Computed values

With PBEsol, we obtain for Mo1 Nb2 Ni1 in Fm3̄m a computed energy band gap of 0.00 eV.
With PBEsol, we obtain for Cd1 Cr2 O6 Sn1 in R3 a computed energy band gap of 0.66 eV.
With LDA, we obtain for Ge5 Se6 Sn1 in P2/m (remark: doubtful: it includes the strain energy of another functional's geometry) an enthalpy of formation of -0.29 eV/atom.
Calculations on Br2 I2 Li2 Zn1 in P1 (+2% strain applied along the [010] axis) with r2SCAN yield an electron band mass of 0.42 m₀.